First-principles data

G0W0@ωB97X-D3(BJ)//ωB97X-D3(BJ) gives gaseous 1-C6H12 (name: 1-hexene) (remark: not checked against measurements) an E_B of occupied level 11 (numbered from the HOMO, degenerate levels grouped) of 20.9 eV, an E_B of occupied level 12 (numbered from the HOMO, degenerate levels grouped) of 23.0 eV, an E_B of occupied level 13 (numbered from the HOMO, degenerate levels grouped) of 24.5 eV and an E_B of occupied level 14 (numbered from the HOMO, degenerate levels grouped) of 25.6 eV.
ωB97M-V//ωB97X-D3(BJ) gives the gas-phase oxidative addition PtCl2(CO)2 + PH3 → PtH(PH2)Cl2(CO)2 an Eckart tunneling coefficient of the highest-lying transition state at 100 °C of 1, an Eckart tunneling coefficient of the highest-lying transition state at 200 °C of 1, an Eckart tunneling coefficient of the highest-lying transition state at 300 °C of 1 and an Eckart tunneling coefficient of the highest-lying transition state at 400 °C of 1.
DFT-HSE06 predicts that interstitial carbon close to the interface of nitridated SiO2 on the polar faces of 4H-SiC (0.6 Å into the amorphous SiO2 from interface 2, the C face, (000-1), of 4H-SiC against nitrided SiO2, bonded to 1 C + 3 Si at charge +2, bonded to 1 C + 2 Si at charge -4) (remark: one site in one model; its rebonding leaves an atom further out short of a bond; the defect moves or rebonds away from this site; this method missed its lab check) has an isotropic C-13 hyperfine parameter of the atom with the largest spin population, charge -2 of 17.6 MHz.
r²SCAN+rVV10 gives a single Sb atom adsorbed on Ta(100) a shortest interatomic distance to Ta at the equilibrium adsorption site (lowest in energy) of 2.86 Å, an adatom height at the lowest-energy site, relative to the outermost atom of the clean surface of 1.63 Å, a net Bader charge at the lowest-energy adsorption site of -1.01 e and an adatom spin moment magnitude (Hirshfeld) at the preferred adsorption site of 0.00 μB.
HSE06 on r²SCAN geometries predicts that an In atom (bonded to 5 O; 3.20 Å from the defect) at an O vacancy holding one H (charge +1; as H on metal; the missing O was bonded to 5 Zn; nearest metals Zn at 1.9 Å, Zn at 2.0 Å, Zn at 2.1 Å, Zn at 2.4 Å and Zn at 2.5 Å) in amorphous oxide of In and Zn in the atomic ratio 1:2 (remark: such values missed their lab check, which had only other elements; a learned potential made the glass) has a C_Q(¹¹⁵In) of -170 MHz.
binary-encounter-Bethe (BEB) theory on Hartree-Fock orbitals with an ωB97M-V threshold gives gaseous VH3 (name: vanadium trihydride) (remark: not checked against measurements; its ionization threshold is unsure) a rate coefficient for ionization by electron impact (Maxwell–Boltzmann distribution, k_BT_e = 2 eV) of 1.8e-16 m³/s, a rate coefficient for ionization by electron impact (Maxwell–Boltzmann distribution, k_BT_e = 3 eV) of 1.5e-15 m³/s and a rate coefficient for ionization by electron impact (Maxwell–Boltzmann distribution, k_BT_e = 5 eV) of 9.5e-15 m³/s.
transition-state theory with Eckart tunneling on PW6B95-D3(BJ)//ωB97X-D3(BJ) predicts that the gas-phase ligand exchange TaH3(CH3O)2 + SiH4 → TaH4(CH3O) + SiH3OCH3 (remark: not checked against measurements; in ωB97M-V at 300 °C it's limited by the products' separation, so only an upper bound) has a log10(k_∞/cm³ molecule⁻¹ s⁻¹) at 100 °C of -26.0, a log10(k_∞/cm³ molecule⁻¹ s⁻¹) at 200 °C of -22.0, a log10(k_∞/cm³ molecule⁻¹ s⁻¹) at 300 °C of -19.5 and a log10(k_∞/cm³ molecule⁻¹ s⁻¹) at 400 °C of -18.1.
HSE06-D3(BJ)//r²SCAN+rVV10 gives the etch step (*O)3SiF + HF(g) + H2O(g) → (*O)2SiF2 + *OH + H2O(g) (HF breaking the Si-O back bond, with H2O as the proton's relay; once the site has reacted with 1 HF) on bare α-quartz SiO2(0001), dangling bonds closed as Si–O–Si bridges (1.44 nm² supercell) (remark: one edge is a state of the slab's back) a calculated thin-slab bandgap (before the etch step, surface states included) of 7.43 eV, a position of the slab's highest filled level prior to reaction, with the vacuum level set to zero of -9.56 eV, an E_LUMO − E_vac of the slab before reaction of -2.13 eV, a calculated electronic gap of the thin product slab (surface states included, no gas-phase products present) of 7.37 eV, a highest occupied eigenvalue of the reacted slab, referenced to the vacuum level, with no gas-phase products present of -9.47 eV and a lowest unoccupied energy level of the slab relative to vacuum after the reaction step and removal of any gaseous product of -2.10 eV.
DFT-r2SCAN predicts that Ar at the Σ17 (410)[001] symmetric tilt grain boundary in fcc Cu (one solute atom per 0.79 nm²) (remark: not checked against measurements) has a free surface segregation energy E_seg (bulk Cu substitutional reference, as-cleaved solute site, exothermic negative) of -5.48 eV.
HSE06 ΔSCF on r²SCAN+rVV10 geometries gives a C atom (in C4H13AlN; bonded to 2 H, N and C) of the adsorbed product of the step O-H* + AlH3(NEtMe2) → O-AlH2(NEtMe2)* + H2 on hydroxylated α-Al2O3(0001), with 15.3 bridging OH per nm² (coverage 0.73 per nm²) (remark: not checked against measurements; the product may have lower forms) a core-level C 1s binding-energy shift (relative to C bonded to 2 H, N and C in gaseous AlH3(NEtMe2)) of -1.84 eV.
HSE06-D3(BJ)//r²SCAN+rVV10 predicts that the reaction O-H* + SnMe(NMe2)3 → O-Sn(NMe2)3* + CH4 (first ligand exchange) on hydroxylated rutile SnO2(110), with 4.7 terminal OH and 4.7 bridging OH per nm² (1.29 nm² cell) (remark: not checked against measurements; charge probably enters the slab's conduction band, so it's sensitive to the k-mesh and method; sensitive to the slab's thickness) has a reactant adsorption energy (negative if bound) of -1.05 eV and an energy change from the separated reactants to the separated products, at the energetically preferred site found of -1.40 eV.
PBEsol on r²SCAN+rVV10 geometries predicts that the short-circuited TiB2/wz-Ga0.67Sc0.33N/TiB2 heterostructure (Ti-terminated electrodes, all layers (0001)-oriented) (N = 8 cation planes, zigzag-chain ordering of the minority cation, TiB2 (AlB2 type) strained to the film, monodomain) (remark: the same calculation in r2SCAN+rVV10 missed its lab check; the electrode is strained by up to 5.3%; an interface reacted; rough, as the potential in the film isn't linear; includes any change in the interface's bonding) has a Φ_n(P away from electrode) − Φ_n(P toward electrode) of -0.34 eV.
binary-encounter-Bethe (BEB) theory on G0W0 levels//ωB97X-D3(BJ) gives gaseous InMe2(NC4H8) (name: dimethyl(pyrrolidino)indium) (remark: this method missed its lab check) a maximum total EI cross section of 25.3 Å².
B2GP-PLYP-D3(BJ)//ωB97X-D3(BJ) predicts that the gas-phase ion-pair formation e⁻ + Pt(MeCp)Me2(NH2) → Pt(MeCp)Me2⁺ + NH2⁻ + e⁻ (remark: not checked against measurements) has a thermodynamic threshold (T = 0 K) of 8.08 eV.
ωB97X-D3(BJ) predicts that the gas-phase ligand exchange Nb((CH3)3CN)(N(CH3)2)3 + BCl3 → Nb((CH3)3CN)(N(CH3)2)2Cl + BCl2N(CH3)2 has an entropy of the singlet transition state for step 2 of 2 relative to the separated reactants at 298 K and 1 bar of -205.4 J/(mol K) and a ZPE(TS) − ΣZPE(separated reactants) for step 2 of 2 on the singlet path of 12.2 kJ mol⁻¹.
binary-encounter-Bethe (BEB) theory on G0W0 levels//ωB97X-D3(BJ) gives gaseous SnH3Et (name: ethyltrihydridotin) (remark: not checked against measurements) a total cross section for ionization by electron impact at 100 eV of 10.8 Å², a total cross section for ionization by electron impact at 200 eV of 8.13 Å², a total cross section for ionization by electron impact at 500 eV of 4.58 Å² and a total cross section for ionization by electron impact at 1000 eV of 2.73 Å².
r²SCAN on PBEsol geometries predicts that Al3V in amorphous form (rapid quench from the liquid, moments initialised ferromagnetically) (remark: some moments ended antiparallel, which may not be the lowest order; this functional tends to overestimate metals' moments; a learned potential made the glass) has a mean local moment magnitude of 0.17 μB and a maximum local moment size of 1.72 μB.
r²SCAN molecular dynamics predicts that the recoil ejection of Mo from the surface of initially clean Mo(100) with 2.5 F atoms added per nm² (Mo given 7.291 eV along the outward surface normal, 9 Mo-Mo and 1 Mo-F bonds to the rest of the surface, Δz = 1.70 Å below the highest atom, 0.79 nm² cell, 0 K, single run) has a Mo rise (t = 172.43 fs) of 3.52 Å and a Mo rise (t = 224.73 fs) of 4.02 Å.
DFT-r2SCAN predicts that a Ga atom (bonded to 5 O; 3.61 Å from the defect) at an O vacancy holding two H (charge 0; as two H on metals; the missing O was bonded to 2 In and 1 Ga; nearest metals Ga at 1.9 Å, Ga at 2.7 Å, In at 2.9 Å, Ga at 3.2 Å and In at 3.3 Å) in amorphous oxide of In and Ga in the atomic ratio 1:2 (remark: not checked against measurements; a learned potential made the glass; with the core hole its sign may differ) has an initial-state Ga 1s core-level shift (CLS) from the mean Ga binding energy in the defect-free film of -0.23 eV and a defect-induced initial-state shift in the Ga 1s binding energy of the same atom of 0.22 eV.
rev-vdW-DF2 predicts that a parallel bilayer of MoSi2N4 sliding from AbBcBbA BcCaCcB to AbBcBbA CaAbAaC stacking (ε_biaxial = -2%, registry given bottom first, anions in caps) (remark: not checked against measurements) has a shear domain wall energy γ_DW from the Frenkel-Kontorova model of 1.444 eV/nm, a tensile domain wall energy (Frenkel-Kontorova model) of 2.471 eV/nm and a FK-model width of a tensile domain boundary of 13.60 nm.
r²SCAN+rVV10 predicts that a single Ir adatom on monolayer MoS2 has a d_TS(ad–S), shortest, lowest-barrier hop of 2.23 Å, an adatom z coordinate at the saddle point of the easiest hop, with the clean surface's topmost atom at z = 0 of 1.40 Å, a Bader charge at the transition state of the lowest-barrier hop of 0.23 e and a Hirshfeld spin moment (absolute value) of the diffusing adatom at the top of the lowest hopping barrier of 0.64 μB.
optB86b-vdW on r²SCAN geometries gives a substitutional potassium impurity at the tantalum site (KTa) in Ta2AlC (P63/mmc) (remark: not checked against measurements) a K impurity formation energy, referenced to bulk K and bulk Ta of 5.53 eV.
TASK on r²SCAN geometries gives α-Ga2O3:F (R-3c) with F_O on 4.17% of O sites, 2.6×10²¹ cm⁻³ (regularly spaced neutral dopants, constrained to the pristine r2SCAN cell, no SO coupling) (remark: the same calculation in HSE06 missed its lab check) a calculated E_g(doped) − E_g(undoped), taken between host-like band edges of -0.150 eV.
DFT-HSE06 gives a nickel–indium defect pair (Ni(i)–In(Si)) in c-Si (lowest-energy structure taken separately for each charge) an ε(+1/0) − E_VBM at ΔV/V = -1.5% (hydrostatic) of 0.127 eV, an ε(+1/0) − E_VBM at ΔV/V = +1.5% (hydrostatic) of 0.119 eV, a charge transition level ε(+1/0) relative to the VBM at -2% biaxial strain in the (001) plane, most favorable defect orientation of 0.130 eV, a charge transition level ε(+1/0) relative to the VBM at +2% biaxial strain in the (001) plane, most favorable defect orientation of 0.009 eV, a (+1/0) charge transition level above the VBM at -1% strain under uniaxial stress along [110], most favorable defect orientation of 0.121 eV and a (+1/0) charge transition level above the VBM at +1% strain under uniaxial stress along [110], most favorable defect orientation of 0.109 eV.
DFT-HSE06 predicts that a substitutional platinum impurity at the gallium site (PtGa) in zinc blende GaP (F-43m) (net magnetization 1 μB (q = -2), 0 μB (q = -3)) (remark: such energies were too low in their lab check) has a vertical electron photoionization energy of the defect in charge state -3 of 0.37 eV, an E_em^vert (h⁺ capture, initial q = -3) of 1.89 eV and a vertical optical ionization energy, hole to the valence band, initial charge state -2 of 2.24 eV.
r²SCAN on r²SCAN+rVV10 geometries gives an isolated slab of 6 cation layers cleaved from bulk rutile TiO2 (P42/mnm) along the (110) plane (unpassivated slab, 2×1 in-plane supercell, 1 Sr in place of Ti and 1 missing O per 38 Å², dopants in the second cation plane) (remark: not checked against measurements) a solution energy (taking up rock-salt SrO and giving off rutile TiO2) of 0.675 eV per Sr and a change in the vacuum level difference across the slab relative to the undoped slab (surface closer to the dopants minus surface farther away) of 0.35 eV.
DFT-HSE06 gives gallium on the silicon site near the interface of SiO2 on polar-face Al0.25Ga0.75N (d = 2.3 Å into a-SiO2 from the metal-polar (0001) Al0.25Ga0.75N interface (#1), 4 O nearest neighbours) (remark: one site in one model; involves a charge at which the stack's own anions bond to each other; not converged with the cell's size; this method missed its lab check; includes rebonding) an offset ΔQ of the potential energy minima in the configuration coordinate diagram, +1/-1 of 13.7 amu^½ Å.
r²SCAN on r²SCAN+rVV10 geometries predicts that one Ne atom in vitreous Y2Si2O7 (guest in the most stable position of one cell, its centre 2.5 Å from the nearest atom of the empty glass, nearest guest–host pair Ne–O at 2.56 Å) (remark: not checked against measurements; a learned potential made the glass) has an E(host + dissolved gas) − E(host) − E(free gas) of 0.14 eV.
r²SCAN+rVV10 predicts that the reaction Ge-Se + H2 → Ge-H + H-Se of one molecule with one Ge-Se bond in vitreous GeSe (at one typical 2.52 Å bond of the attacked GeSe3 unit, leaving Se shared by 2 Ge with a bond angle of 109°, transition-state values) (remark: a learned potential made the glass; the attacked bond doesn't fully break) has an imaginary-mode wavenumber with the rest of the host held rigid of 872 cm-1, a Ge–Se distance (attacked atom to leaving atom) of 2.83 Å, a distance from the molecule-derived attacking H to the attacked Ge site of 1.66 Å, a distance of the transferred hydrogen from the incoming molecule's attacking hydrogen of 1.26 Å and a leaving Se–transferred H separation of 1.65 Å.
RPBE//rev-vdW-DF2 gives the surface reaction SiH2I2* → SiH2I* + I* over NiSi(111) (Ni/Si termination) at an acac coverage of 1.9 per nm² (1.54 nm² cell, acac: acetylacetonate) (remark: not checked against measurements) an energy change of the surface reaction, each species adsorbed on its own of -1.02 eV.
DFT-HSE06 predicts that O-deficient site (V_O) with added N close to the a-SiO2/a-InGaZnO4 interface (6.3 Å into the a-InGaZnO4 from interface 2) (remark: one site in one model; an unsure charge correction; a lower structure may be missing; not checked against measurements) has a nitrogen binding energy (positive when bound, relative to the free atom) for E_F at the bottom of the conduction band of amorphous InGaZnO4 of 3.34 eV.
RPBE on rescaled r²SCAN geometries predicts that a free-standing 0.84 nm diameter [0001] nanowire of Ni2Al3 (P-3m1) (20 atoms per repeat, as Al12Ni8) (remark: this method missed its lab check on elements' work functions) has a workfunction ϕ of 4.36 eV.